Simulation summary

| Formula | Symmetry | Case | Theory | Cell length a [Å] | Lattice parameter b [Å] | Cell length c [Å] | Mean dopant-site bond length (CN = 4) [Å] | Volumetric strain based on volume per atom [%] |
|---|---|---|---|---|---|---|---|---|
| GeSi5 | Pm, monoclinic | gallium on the silicon site (Ga_Si) (site 1 of 10), Ga doping level: 5% | PBEsol | 6.707 | 3.880 | 9.539 | 2.407 | 0.694 |